tetragonal ScZrAuZn (P4mm), tantalum dopant on a zirconium site (Ta<sub>Zr</sub>), 1 out of 8 by optPBE-vdW -> near-Fermi-level density of states (DOS, window half-width ≈ 0.4 eV) 0.842 states/eV per atom
trigonal FeCo<sub>11</sub>Ni<sub>3</sub>Cu<sub>3</sub> (P3), well-separated dopants by HSE06 (remark: doubtful: the run may have ended in a false, metastable or unconverged electronic or spin state) -> near-Fermi-level density of states (DOS, window half-width ≈ 0.4 eV) 0.352 states/eV per atom, spin polarization near E<sub>F</sub> -39.40 %, total spin magnetic moment of the cell 52.27 μB, largest local magnetic moment (spin contribution) 3.284 μB
SnGe (Cm) by AM05 -> near-Fermi-level density of states (DOS, window half-width ≈ 0.4 eV) 0.097 states/eV per atom
cubic TiCu<sub>2</sub>Ga (Fm-3m), zinc dopant on a copper site (Zn<sub>Cu</sub>), 1 out of 16 by LDA (remark: doubtful: it includes the strain energy of another functional's geometry) -> substitutional energy 0.35 eV